Simulation summary

Within r²SCAN+rVV10 with HSE06 band edges, Pm-3m CsBr(110) on Cmcm Ta3N5(001) is found to have a barrier height for holes going from CsBr to Ta3N5 of -1.92 eV and a barrier height for electrons going from Ta3N5 to CsBr of 1.42 eV.